DFT results

At the PBEsol ΔSCF on HSE06 geometries level, a Hf atom (bonded to 7 O at 2.06 to 2.25 Å; 2.7 Å from the defect's centre; 4.1 Å into the monoclinic HfO2 from the interface) at interstitial H (charge +1; 5.6 Å into the monoclinic HfO2 from the interface) in a stack of monoclinic HfO₂(001) film on an amorphous SiO₂ substrate (remark: atoms' shifts narrowly missed their lab check; one small model of the interface; the frozen core made Hf's shifts 21% too large in test molecules) shows a ΔBE of Hf 4f (reference: mean line inside monoclinic HfO₂, defect absent) of 0.40 eV, a Hf 4f binding energy shift due to initial-state effects, taking as reference the mean line inside the defect-free monoclinic HfO₂ layer of 0.38 eV and a core-hole screening contribution to the Hf 4f binding energy shift, referenced to the average over interior sites of defect-free m-HfO₂ of 0.02 eV.